[PBEsol] cubic AgHfRhSn (space group No. 216), at the lattice parameters of TiRhAgSn: density of states within about 0.2 eV of the Fermi level = 0.264 states/eV per atom, mean Fermi velocity = 3.123 10⁵ m/s, elastic constant C11 = 207.9 GPa, elastic constant C12 = 223.8 GPa, elastic constant C44 = 89.38 GPa